We ran PET-OMat-S (machine-learned potential) on chromium nickel telluride (CrNiTe2) in R3m (remark: without LO-TO splitting) and found that its highest zone-center phonon frequency is 231 cm⁻¹.

When scandium gallium oxide (ScGaO3) in R-3 is calculated with SevenNet-0 (machine-learned potential), the elastic constant C44 is 75.79 GPa, the Poisson's ratio (Hill average) is 0.329, the longitudinal speed of sound in a polycrystal is 7.644 km/s, the transverse speed of sound in a polycrystal is 3.855 km/s and the elastic Debye temperature is 578.9 K.